## Na3YBr6 in R-3
r2SCAN+rVV10 results
volume per atom: 30 Å3/atom